Task: estimate the MACE-MPA-0 (machine-learned potential) result for rhombohedral TiHfPbMgO₆ in R3m (remark: doubtful: the cell and its end members may not have kept one structure).
Answer: enthalpy of mixing ΔH_mix from the R3m end members Pb₂HfTiO₆ and Mg₂HfTiO₆ -6.059 meV/atom